- CdSbAs (space group R3m): r²SCAN+rVV10 magnetization M 0.0 μB per atom
- I-Cu2MoS4 (space group I-42m): r²SCAN+rVV10 magnetization M 0.0 μB per atom
- Mg6GaGe2 (space group P-62m): r²SCAN+rVV10 magnetization M 0.0 μB per atom
- SnGaIn2 (space group P4/mmm): r²SCAN+rVV10 magnetization M 0.0 μB per atom
- In2TeS4 (space group I4/m): DFT-r2SCAN magnetization M 0.0 μB per atom
- HfTe3 (space group P21/m): r²SCAN+D4 magnetization M 0.0 μB per atom
- rock salt-derived NbMg2N3 (space group C2/m): DFT-r2SCAN magnetization M 0.0 μB per atom
- Y2CTe (space group R-3m): DFT-r2SCAN magnetization M 0.0 μB per atom